Q: What does r2SCAN + T-matrix and Boltzmann transport give for Na_Si in 4H-carborundum (4H polytype, quasi-cubic (k) Si site, charge -3, no free-carrier scattering, 1e20 defects/cm³, averaged over directions) (remark: this method missed its lab check on dopants that give free carriers; the defect's scattering is probably a little low)?
A: The relative decrease in lattice thermal conductivity κL at room temperature is 48 % and the excess thermal resistivity at room temperature is 2.1 m K/kW.